According to ωB97M-V/SMD//B3LYP-D4 with 12 explicit outer waters, [InCl$_4$(H$_2$O)$_2$]- in aqueous media (octahedral, S = 0) has a sum of IAO charges on the outer-shell water molecules of 0.00 e.

According to ωB97M-V/SMD//B3LYP-D4 with 12 explicit outer waters, aqueous [Pd(NH3)3(OH)]⁺ (square planar, singlet) has a sum of IAO charges on the outer-shell water molecules of 0.03 e.

At the ωB97M-V/SMD//B3LYP-D4 with 12 explicit outer waters level, the monocation [Fe(CH$_3$N$_5$)(OH)$_2$(H$_2$O)$_3$]⁺ in water solution (octahedral, sextet, ligand bound by 1 ring N, protonated at ring N; ligand, in any protonation state: 5-aminotetrazolate) shows a sum of IAO charges on the outer-shell water molecules of 0.22 e.

At the ωB97M-V/SMD//B3LYP-D4 with 12 explicit outer waters level, the aqueous species CeCl(H2O)7³⁺ (square antiprism, S = 0) shows a sum of IAO charges on the outer-shell water molecules of 0.94 e.

At the ωB97M-V/SMD//B3LYP-D4 with 12 explicit outer waters level, aqueous [Fe(C4H5NO4)(H2O)3]⁺ (octahedral, sextet, ligand bound by 1 amine N and 2 carboxyl O; ligand, in any protonation state: L-aspartate) shows a sum of IAO charges on the outer-shell water molecules of 0.38 e.

According to ωB97M-V/SMD//B3LYP-D4 with 12 explicit outer waters, [Hf(C$_2$H$_4$NO$_2$)(OH)$_3$(H$_2$O)$_2$] in water (pentagonal bipyramidal, singlet, ligand bound by 1 O on N and 1 carbonyl O, protonated at amide N; ligand, in any protonation state: acetohydroxamate) has a sum of IAO charges on the outer-shell water molecules of -0.24 e.

According to ωB97M-V/SMD//B3LYP-D4 with 12 explicit outer waters, [La(C$_2$H$_4$O$_7$P$_2$)(H$_2$O)$_5$]- in aqueous media (dodecahedral, singlet, ligand bound by 3 phosphoryl O, protonated at alcohol O; ligand, in any protonation state: 1-hydroxyethane-1,1-diphosphonate) has a sum of IAO charges on the outer-shell water molecules of -0.36 e.

According to ωB97M-V/SMD//B3LYP-D4 with 12 explicit outer waters, the monocation [Cu(NH$_2$OH)(OH)(H$_2$O)$_3$]⁺ in water solution (square pyramidal, doublet, ligand bound by 1 amine N, protonated at O on N; ligand, in any protonation state: hydroxylamine) has a sum of IAO charges on the outer-shell water molecules of 0.13 e.